When the (100) facet of ordered Ga₀.₅Al₀.₅As in Pmn2₁ (4.1 Å film) is calculated with LDA (remark: doubtful: it includes the strain energy of another functional's geometry), the specific surface energy is 0.68 J/m². When the (101̄0) facet of aluminium nitride (AlN) (8.0 Å film) is calculated with MEAM (force field), the specific surface energy is 1.61 J/m². When the (001) facet of Ni₂Cu₃ in Immm (6.3 Å film) is calculated with EAM (force field), the specific surface energy is 2.91 J/m². When the (100) facet of ordered PtGe₀.₅Si₀.₅ in Pmn2₁ (5.4 Å film) is calculated with PBEsol, the specific surface energy is 1.53 J/m².